Simulation summary

clean (100)-oriented TiN surface, reaction Mo(CO)6 → Mo(CO)5* + CO* at a full inhibitor layer of trichloro(propyl)silane (bound by Si(nPr)Cl3 → SiC3H7Cl2* + Cl*; 1.7 per nm²), less one molecule per cell,, 1.78 nm² slab cell, gas phase at 10 Pa by transition-state theory on rev-vdW-DF2//r2SCAN+rVV10 (remark: not checked against measurements; its electronic state is in doubt; with estimated vibrations) => Arrhenius activation energy Ea with the adsorbed state as initial state, T = 250 °C 0.94 eV, log10[k(250 °C)/s⁻¹] for the adsorbed precursor state reacting 4.1, log10(k_−1/s⁻¹) for the reverse step at 250 °C 11.5, log10(r_fwd / s⁻¹) per site at 250 °C, reverse reaction neglected -1.0